Simulation summary

We ran r2SCAN meta-GGA on the ScCuGa₂(010) surface (space group Cmcm, orthorhombic) (9.6 Å film) and found that its work function is 3.70 eV.
We ran r2SCAN+D4 on the Cu₃Si(0001) surface (space group P6₃/mmc, hexagonal) (6.1 Å film) (remark: doubtful) and found that its work function is 4.93 eV.
We ran HSE06 hybrid DFT on the CoPdNi(100) surface (space group C2/m, monoclinic) (10.6 Å film) and found that its work function is 4.38 eV.
We ran WC on a (110) film of Mg₈La (about 14 Å thick ({100} on the underlying cubic axes), with In for the outermost Mg) and found that its work function is 3.88 eV.
When the (001) surface of CaLa4Te5 (space group I4/mmm) (16.0 Å film) is calculated with GGA-PBEsol, the work function is 3.02 eV.
When the (010) surface of V3C (space group Cmcm) (12.6 Å film) is calculated with r2SCAN meta-GGA, the work function is 4.33 eV.
We ran HISS on the ScCr₆Ge₆(101̄1) surface (space group P6/mmm, hexagonal) (11.5 Å film) (remark: doubtful: the cells may be in different spin or electronic states, so their differences needn't come from the stated change) and found that its work function is 4.50 eV.
We ran GGA-PBEsol on the (010) surface of TiAl5 (space group Cmmm) (12.5 Å film) and found that its work function is 4.33 eV.
When a (100) film of SrPt2ZnGe (about 9 Å thick (on the ordered crystal's own axes), with Ir for the outermost Pt) is calculated with WC, the work function is 3.87 eV.
When the YIrBi(101̄0) surface (space group P6̄2m, hexagonal) (19.7 Å film) is calculated with vdW-DF-cx, the work function is 2.84 eV.
We ran HSE06 hybrid DFT on the Ba₃Ga₂(110) surface (space group C2/c, monoclinic) (12.3 Å film) and found that its work function is 2.25 eV.
We ran HSE06 hybrid DFT on the (110) surface of La3AuZn2 (space group P4/mmm) (10.5 Å film) and found that its work function is 2.92 eV.
When the MgPtPdGe(110) surface (space group F4̄3m, cubic) (4.4 Å film) is calculated with r2SCAN meta-GGA, the work function is 3.98 eV.
We ran r2SCAN+SOC on the (100) surface of Ti2Bi (space group I4/mmm) (8.1 Å film) (remark: doubtful: the cells may differ in a second way, such as a distortion that only some of them made, so their differences needn't come from the stated change) and found that its work function is 4.03 eV.
When the (010) surface of La3Co2Ge4 (space group C2/m) (8.3 Å film) is calculated with r2SCAN meta-GGA, the work function is 3.37 eV.
We ran r2SCAN+rVV10 on the AgAuPdSn(110) surface (space group F4̄3m, cubic) (4.6 Å film) and found that its work function is 4.45 eV.
When the Sc₄PtNi₃(112̄0) surface (space group R3̄m, rhombohedral) (6.7 Å film) is calculated with HSE06 hybrid DFT, the work function is 3.61 eV.
We ran HSE06 hybrid DFT on the (110) surface of HfAuIn (space group I4/mmm) (7.2 Å film) and found that its work function is 4.28 eV.
We ran r2SCAN meta-GGA on the Hf₂Ni₃Cu₄(001) surface (space group C2/m, monoclinic) (18.1 Å film) and found that its work function is 4.77 eV.
When the (110) surface of BaSr3Zn2 (space group P4mm) (5.5 Å film) is calculated with r2SCAN meta-GGA, the work function is 2.59 eV.
When a (100) film of Mg₂Zn₂Al (about 13 Å thick (on the ordered crystal's own axes), with In for the outermost Mg) is calculated with r2SCAN meta-GGA, the work function is 4.33 eV.
When the Rh₅Ge₂Si(100) surface (space group Pbam, orthorhombic) (5.4 Å film) is calculated with HISS, the work function is 4.67 eV.
We ran HSE06 hybrid DFT on the CoNi₃(101̄0) surface (space group R3̄m, rhombohedral) (5.6 Å film) (remark: doubtful: the cells may be in different spin or electronic states, so their differences needn't come from the stated change) and found that its work function is 4.12 eV.
We ran DFT-LDA on a sheet of ZrSnSSe₃ (space group Pmn2₁, orthorhombic) (1 layer) (remark: doubtful) and found that its work function is 6.23 eV.
When the (010) surface of TaPd2 (space group Immm) (9.6 Å film) is calculated with GGA-PBEsol, the work function is 4.63 eV.
We ran r2SCAN meta-GGA on the Nb₂CuSi₂(100) surface (space group Immm, orthorhombic) (5.5 Å film) and found that its work function is 4.45 eV.
We ran HSE06 hybrid DFT on the Au₅CuBi₄(110) surface (space group I4, tetragonal) (12.1 Å film) and found that its work function is 4.37 eV.
We ran r2SCAN meta-GGA on the (001) surface of WCr (space group Imma) (17.0 Å film) and found that its work function is 4.87 eV.
We ran r2SCAN+SOC on the AuPd₂InSn₂(101̄0) surface (space group P3̄m1, trigonal) (11.9 Å film) and found that its work function is 4.44 eV.
We ran r2SCAN meta-GGA on the Si₄CGe₃(112̄0) surface (space group P3m1, trigonal) (5.5 Å film) and found that its work function is 4.96 eV.
We ran GGA-PBEsol on the (110) surface of SrLa4Ag5 (space group P4/mmm) (8.0 Å film) (remark: doubtful: the cells may differ in a second way, such as a distortion that only some of them made, so their differences needn't come from the stated change) and found that its work function is 2.96 eV.
When the half-Heusler VRuSb(110) surface (space group F4̄3m, cubic) (6.3 Å film) is calculated with GGA-PBEsol, the work function is 4.45 eV.